Computed values

Al2ScYN4 [#25] (Pmm2 order with 46% unlike pairs) was studied in GGA-PBEsol, where its volume per atom equals 10.7 Å³/atom.

Within GGA-PBEsol, VTa3C4 [#221] (on the lattice of Hf3VC4) is found to have a theoretical bandgap energy of 0.00 eV.

Within GGA-PBEsol, TiSnPb2O6 [#99] is found to have a ρ of 8.540 g/cm3, an average nearest-neighbor distance of 2.047 Å, a cell parameter a of 5.614 Å, a cell parameter along the c axis of 4.176 Å and a Sn-site bond length averaged over the 6 nearest neighbours of 2.066 Å.

BiSrO2I [#63] was studied in PET-OMat-S+D3(BJ) (machine-learned potential), where its Hill shear modulus equals 25.19 GPa, its Hill Young's modulus EH equals 62.55 GPa, its νH equals 0.241, its longitudinal sound speed in the polycrystalline material equals 3.334 km/s, its transverse sound velocity vt of the polycrystalline aggregate equals 1.946 km/s and its Debye temperature from elastic constants equals 226.8 K.

SnGeHf2O8 [Cmm2] was studied in GGA-PBE, where its effective mass of electrons equals 0.40 m0.

Within GGA-PBEsol, BiSbTe3 [#9] (at 1.5 GPa) (remark: doubtful: the gap is so narrow that the bands may be crossed or inverted) is found to have a theoretical Eg (direct) of 0.346 eV.

Sn2BaPAs [#99] was studied in WC (remark: doubtful), where its mean density of states in a window of roughly ±0.2 eV centred on EF equals 0.435 states/eV per atom.

Within GGA-PBE, ordered AlP0.25As0.75 [#38] is found to have a volume per atom of 22.8 Å³/atom.